Compound; Symmetry; Theory; Remark; Result
CaO8Te3; C2/c, #15; HSE06; -; "calculated widest band gap in the vicinity of the Fermi level 3.899 eV; calculated energy gap between occupied and unoccupied states 3.899 eV"
ordered Mn3Si0.75Ge0.25; Pm-3m, #221; HSE06; doubtful: the run may have ended in a false, metastable or unconverged electronic or spin state; mean atomic volume 11.0 A^3/atom